According to r²SCAN molecular dynamics, the recoil ejection of IrO from the surface of Ir(111), with a quarter layer of O in fcc hollows (2×2) (kick along the outward normal to the group IrO as a whole with ligands that it shared with its neighbours, which has 9 Ir-Ir and 2 O-Ir bonds to the surface and whose Ir lies 1.22 Å below the highest atom, 1.02 nm² cell at 0 K, one trajectory after a recoil of 9.908 eV) has a kinetic energy of the IrO along the normal (at 202.57 fs) of 0.95 eV and a kinetic energy of the IrO along the normal (at 258.25 fs) of 0.80 eV.